* a-In–Ga–Zn–O with cation ratio In:Ga:Zn = 2:1:1, O atom (bonded to 1 In, 1 Ga and 1 Zn; 2.79 Å from the defect) at an O vacancy with one H 2.1 Å away (charge -1; as H on metal; the missing O was bonded to 2 In and 1 Ga; the metals nearest to the vacant site are Ga at 1.5 Å, In at 1.7 Å, In at 2.3 Å, Ga at 3.8 Å and In at 3.9 Å): r²SCAN (remark: not checked against measurements; a learned potential made the glass; metals trap two of the electrons, and in HSE06 such forms are almost never as stable as charge +1; without the cell's charged background, about 0.2 eV higher per unit of positive charge; with the core hole its sign may differ) initial-state O 1s binding-energy shift (relative to its element's mean in the defect-free film) -0.14 eV, initial-state O 1s binding-energy shift (relative to the same atom without the defect) -0.04 eV
* HfO2 (Pca21), Sr on Hf's site, charge -1, spin 1/2, about C1 symmetry: PBEsol on HSE06 geometries (remark: this charge is never the stable one; the electron may be partly the host's own) net spin on all the Hf atoms -0.01 electrons, net spin on all the O atoms 0.99 electrons, net spin on all the Sr atoms 0.02 electrons
* interstitial H near the interface of HfSiO4 on Si(001), 0.1 Å into the Si from interface 2, the lower (001) face of Si against HfSiO4, bonded to 1 O at charge +1, bonded to 1 Si at charge -1: HSE06 (remark: one site in one model; a metastable level; its rebonding leaves an atom further out short of a bond; this method missed its lab check) transition level above valence band of Si (+1/0) 1.05 eV, transition level below conduction band of Si (+1/0) 0.07 eV, transition level above valence band of amorphous HfSiO4 (+1/0) 4.39 eV, transition level below conduction band of amorphous HfSiO4 (+1/0) 1.51 eV, transition level above valence band of Si (0/-1) 0.50 eV, transition level below conduction band of Si (0/-1) 0.62 eV
* α-aluminium oxide (R-3c), complex formed by magnesium incorporated on the aluminum sublattice and zirconium incorporated on the aluminum sublattice (Mg_Al–Zr_Al), charge -1, spin 1/2, about C1 symmetry, nucleus: Al with 6 O at 1.78 to 2.00 Å, 3.62 Å from the atom with the most spin: PBEsol on HSE06 geometries (remark: the isotropic part lacks core polarization) isotropic ²⁷Al hyperfine coupling a 35.6 MHz, axial ²⁷Al hyperfine coupling b (A∥ = a + 2b) 1.21 MHz
* dissociation of adsorbed Al(CH3)2Cl into adsorbed Al(CH3)2 and Cl on PF3-precovered Al/Ir-terminated IrAl(110) (2.9 PF3/nm²), in-plane cell area 1.02 nm²: RPBE//rev-vdW-DF2 (remark: a bond is so stretched that an adsorbate may be little more than its pieces; it may split as it lands; no saddle was found on the path) energy of the proposed path's top above the adsorbed reactant 0.35 eV
* low-density a-InGaZnO4 (ρ = 4.75 g/cm³), metal with the most spin at an O vacancy (charge +1): LAK on r2SCAN geometries (remark: not checked against measurements; a learned potential made the glass; the isotropic part lacks core polarization; such forms are almost never the stable ones; some sites may ionize in a larger cell) isotropic ¹¹⁵In hyperfine coupling (mean over 22 sites where that is In) 3459 MHz, isotropic ¹¹⁵In hyperfine coupling (lowest of 22 sites where that is In) 1400 MHz, isotropic ¹¹⁵In hyperfine coupling (highest of 22 sites where that is In) 6931 MHz, scatter (1σ) of the isotropic ¹¹⁵In hyperfine coupling (over 22 sites where that is In) 1620 MHz, isotropic ¹¹⁵In hyperfine coupling (mean over the 7 sites where it's bonded to 3 O) 4562 MHz, isotropic ¹¹⁵In hyperfine coupling (mean over the 13 sites where it's bonded to 4 O) 2875 MHz
* reaction AlH3(N(CH3)3)* → AlH2(N(CH3)3)* + H* on Al/Ni-terminated NiAl(110) precovered with 2.4 dmap per nm², 1.64 nm² cell, dmap: 1-dimethylamino-2-propoxide: harmonic transition-state theory on RPBE//rev-vdW-DF2 (remark: the layer has a lower arrangement that the search missed; any barrier to entering the layer is left out; may be too fast, as any rise to the separated fragments isn't counted) log10 of the reaction probability per collision from the gas (300 °C, if the layer doesn't block it) 0.0
* rearranged form of hydroxylated tetragonal SrTiO3(001), SrO-ended, with OH that bridge two Sr and lattice OH, after adsorbing 0.8 HF per nm², reaction HF(g) → HF(surface, split or whole), 1.21 nm² cell: rev-vdW-DF2//r2SCAN+rVV10 (remark: not checked against measurements; a rebuilt layer, which a real surface needn't reach) mean reaction energy (from zero up to this coverage) -1.62 eV